Simulation summary

Formula & Functional & Remark & Result \\
\hline
hexagonal Sr (0001) on top of monoclinic LaVO$_4$ (001) & r2SCAN+rVV10 & this method failed a lab check: work of separation & work of separation 1.38 J/m² \\
cubic CuBr (110) on top of orthorhombic ScAlO$_3$ (100) & r2SCAN+rVV10 & - & work of separation 0.751 J/m²; shortest distance across 1.87 Å; interface dipole 1.23 eV \\
Fd-3m MgCu2(111) on Cmcm NiB(110), fit 4 & r2SCAN+rVV10 & - & work of separation 3.04 J/m²; shortest distance across 2.18 Å; contact potential -0.265 eV \\
hexagonal MoP (10-10) on top of hexagonal VP (10-10) & r2SCAN+rVV10 & - & work of separation 2.74 J/m²; shortest distance across 2.45 Å; contact potential 0.465 eV \\
Fd-3m Mg2GeO4(111) on Pnna BiNbO4(010) & r2SCAN+rVV10 & - & work of separation 2.07 J/m²; shortest distance across 1.91 Å; interface dipole -0.882 eV \\
cubic ZnAl$_2$O$_4$ (110) on top of cubic GaAs (110) & r2SCAN+rVV10 & - & work of separation 1.19 J/m²; shortest distance across 1.93 Å; interface dipole -0.0839 eV \\
orthorhombic MoO$_3$ (100) on top of monoclinic Sc$_2$Si$_2$O$_7$ (110) & r2SCAN+rVV10 & - & work of separation 0.345 J/m²; shortest distance across 2.33 Å; interface dipole -0.500 eV \\
cubic Ni$_3$Ge (110) on top of cubic Cu (110), fit 4 & r2SCAN+rVV10 & - & work of separation 3.51 J/m²; shortest distance across 2.32 Å; contact potential -0.265 eV \\